First-principles data

HgGaTeI, zinc-on-gallium substitution (Zn_Ga) in a sheet, 1 in every 9 substituted by PBEsol (remark: doubtful) => total spin magnetic moment of the cell 0.500 μB, max. atomic spin moment ms 0.056 μB
AlBN2 [P3m1, #156] by PBEsol => εs 10.3
In2Ga2AsSb3 [Pm], Te substituting for Sb (site 3 of 3), 1 in 12 by r²SCAN (remark: doubtful: the moment doesn't fit the electron count, so bands are partly filled on this k-mesh) => total spin magnetic moment of the cell 0.556 μB, max. atomic spin moment ms 0.047 μB
Bi3Sb3Se2Te7 [Cm, #8], arsenic-on-selenium substitution (As_Se) (next to 1 Bi and 2 Sb), 1 in every 6 substituted by HSE06+D3(BJ) => calculated largest energy gap near the Fermi level 0.380 eV, calculated HOMO-LUMO gap 0.000 eV
Hf3ZrS4Te4 [Pm, #6] by r2SCAN+D3(BJ) => enthalpy of formation -1.43 eV per atom
BaSr3S4(110) surface [P4/mmm, #123], 15.2 Å thick by HSE06 => ionization potential (IP) 4.94 eV
In4P2AsSb [P3m1, #156], neutral indium monovacancy (V_In) (next to 3 P and 1 Sb), pure-element reservoirs, 32-atom supercell by WC (remark: doubtful: it includes the strain energy of another functional's geometry) => E_f 3.03 eV
TaMoFe4 [P-3m1, #164] by HSE06 (remark: doubtful: it includes the strain energy of another functional's geometry) => enthalpy of formation 0.26 eV per atom
YPt4Ge [Pmma] by PET-OMAD-S (machine-learned potential) => bulk modulus B0 178 GPa
CaFe2SiP [I4mm], neutral Ca vacancy, 25-atom cell, from the pure elements by MS1 (remark: doubtful: it includes the strain energy of another functional's geometry) => E_f 1.71 eV
Y2Rh3Au [R-3m, #166], neutral yttrium-on-gold antisite defect (Y_Au), 24 atoms per supercell by r²SCAN => electronic density of states near the Fermi level (within about 0.4 eV) 0.725 states/eV per atom
AuAg5Zn6(010) surface [Cmmm, #65], 6.6 Å thick by PBEsol => surface energy σ 1.07 J/m^2